Calculated properties

crystal, space group, functional, compression modulus [GPa]
orthorhombic Sr3PdO4, Pbam, r2SCAN, 87